At the ωB97M-V//ωB97X-D3(BJ) level, the gas-phase dissociation BMe2(SMe) → BMe(SMe) + CH3 (remark: not checked against measurements) shows a bond dissociation energy at 0 K of 4.40 eV. According to B2GP-PLYP-D3(BJ)//ωB97X-D3(BJ), the gas-phase dissociative ionization e⁻ + WO2Me → WO2⁺ + CH3 + 2 e⁻ (remark: not checked against measurements) has a minimum energy thermochemically required for the reaction at 0 K of 11.98 eV. According to r²SCAN+rVV10 with spin–orbit coupling, iodine on the nitrogen site in freestanding monolayer h-BN (remark: the conduction band edge is a weakly bound state; such values missed their lab check) has a (+2/+1) thermodynamic transition level below the conduction band edge of 6.31 eV, a (+1/0) thermodynamic transition level below the conduction band edge of 5.34 eV and a (0/-1) thermodynamic transition level below the conduction band edge of 0.60 eV. According to r²SCAN on HSE06 geometries, Mg on Hf's site next to a vacancy of O in monoclinic HfO2 (P21/c) (charge -1, spin 1/2, on the O site with 3 Hf at a mean 2.08 Å, about C1 symmetry, nucleus: O with 3 Hf at 2.08 to 2.21 Å and 1 Mg at 2.33 Å, 4.43 Å from the atom with the most spin) has a ¹⁷O nuclear quadrupole coupling e²Qq/h of 1.48 MHz and a spin density integrated over the atom's Voronoi cell of 0.051 electrons. At the transition-state theory on PBEsol level, a single Rh adatom at a B step (with a triangular microfacet), with Sn in every second site of its edge, of Rh(111) (remark: the same calculation in r2SCAN+rVV10 missed its lab check on barriers; the adatom is metastable, as it's lower once it enters or rearranges the surface; the added element's arrangement is assumed) shows a Γ_hop per path on the terrace at 25 °C of 1.1e+09 s⁻¹, a Γ_hop per path on the terrace at 100 °C of 5.1e+09 s⁻¹, a Γ_hop per path on the terrace at 250 °C of 2.9e+10 s⁻¹ and a Γ_hop per path on the terrace at 400 °C of 7.6e+10 s⁻¹. According to r²SCAN on r²SCAN+rVV10 geometries, a surface Ru atom (bonded to 9 Ru, and to O of the adsorbate; 1.2 Å below the adsorbate-free surface's top heavy atom) beside intact adsorbed MeOH on Ru(0001) with a quarter monolayer of atomic oxygen adsorbed at hcp hollows in a (2×2) arrangement (coverage 0.99 × 10¹⁴ cm⁻²) has a net Bader charge of the ruthenium atom in the ground state of 0.15 e and a Bader charge on core-ionised Ru, counting the hole's positive charge of -0.15 e. According to PBEsol (partly with r²SCAN force constants) + T-matrix and Boltzmann transport, phosphorus on the arsenic site (PAs) in aluminum arsenide (with 1 × 10²⁰ cm⁻³ of charge-neutral defects) (remark: the same calculation in r2SCAN missed its lab check) has a mean rate of pure mass-difference scattering of phonons by defects at 0.5 THz of 0.0067 ns⁻¹, a mean rate of pure mass-difference scattering of phonons by defects at 1 THz of 0.11 ns⁻¹, a mean rate of pure mass-difference scattering of phonons by defects at 1.5 THz of 0.65 ns⁻¹, a mean rate of pure mass-difference scattering of phonons by defects at 2 THz of 2.9 ns⁻¹, a mean rate of pure mass-difference scattering of phonons by defects at 3 THz of 26 ns⁻¹ and a mean rate of pure mass-difference scattering of phonons by defects at 4 THz of 63 ns⁻¹. At the PBEsol level, Ru_4 cluster on the clean distorted cubic TaN(100) surface (most stable 3D or vertical isomer) (remark: a soft, vacancy-free slab, unlike the real crystal) shows a minimum Ru-Ru interatomic distance in the cluster of 2.37 Å, a shortest adsorbate–N(surface) distance of 1.96 Å, a cluster net charge from Bader analysis of -1.04 e, a Hirshfeld net spin population N↑ − N↓ of the cluster of 0.0 Bohr magnetons and an adhesion energy relative to the free cluster frozen in its supported geometry (positive = bound) of 11.53 eV. According to r²SCAN, Si3Ge in the P-4m2 structure with 0.694% substitution of Si by C (2.5×10²⁰ cm⁻³) (ordered alloy, periodic array of neutral dopants, site beside 4 Si, at the undoped r2SCAN lattice, site symmetry -42m, no spin-orbit coupling) (remark: not checked against measurements; another form is close in energy, and other methods may prefer it) has a ratio of free-carrier concentration in the host bands to dopant concentration of 0.00. According to scalar-relativistic r²SCAN, a single gas-phase pair of neutral Tc and Pd atoms (sign convention: + for a positive Pd end, state: lowest found) has a μ at 0.3 Å separation of -0.22 D, a μ at 0.35 Å separation of -1.98 D, a μ at 0.4 Å separation of -1.21 D, a μ at 0.45 Å separation of -1.33 D, a μ at 0.5 Å separation of -2.21 D and a μ at 0.6 Å separation of -2.07 D. At the ωB97X-D3(BJ) level, gaseous W(C2H5)Cl4 shows a μ of 2.34 D. According to r²SCAN, silicon dioxide (P3121) (α-quartz type, equibiaxial tensile strain in the (10-10) plane, relaxed along the plane normal) has a strain energy E_s at biaxial strain ε = 14% of 233.3 meV atom⁻¹, a strain energy E_s at biaxial strain ε = 16% of 315.1 meV atom⁻¹, a strain energy E_s at biaxial strain ε = 18% of 407.6 meV atom⁻¹, a strain energy E_s at biaxial strain ε = 20% of 509.8 meV atom⁻¹, a strain energy E_s at biaxial strain ε = 22% of 620.4 meV atom⁻¹ and a strain energy E_s at biaxial strain ε = 22.5% of 649.1 meV atom⁻¹. According to optB88-vdW//rev-vdW-DF2, a (001) slab of intermetallic CuAl (C2/m) (outer planes as cut: Al/Cu/Cu/Al2Cu at depths of 0.0/1.2/1.3/2.6 Å, axes: 12.1 × 4.1 × 6.9 Å) (remark: not checked against measurements) has a vacuum work function of 4.6 eV. At the r²SCAN level, an O atom (bonded to 2 In and 1 Ga; 3.18 Å from the defect) at an O vacancy (charge 0; the missing O was bonded to 2 In and 1 Ga; nearest metals In at 1.7 Å, In at 2.1 Å, Ga at 2.4 Å, Ga at 3.1 Å and Ga at 3.4 Å) in a-InGaZnO4 (cooling rate 270 K/ps) (remark: not checked against measurements; a learned potential made the glass; the structure isn't a minimum in HSE06; with the core hole its sign may differ) shows an O 1s binding energy shift without final-state effects, relative to the O average in the defect-free film of -0.06 eV and an O 1s binding energy shift without final-state effects, relative to the same atom in the absence of the defect of 0.05 eV. According to ωB97M-V//ωB97X-D3(BJ), gaseous TiCl3(NHMe) (name: trichloro(methylamido)titanium) (remark: not checked against measurements; the ion is at best metastable) has an adiabatic ionization energy of 9.18 eV. At the r²SCAN+rVV10 level, free-standing 2H-MoTe2 monolayer with an adsorbed H atom (remark: the same atoms are lower as another defect; not checked against measurements) shows a neutral defect formation energy referenced to H2 gas of 1.59 eV.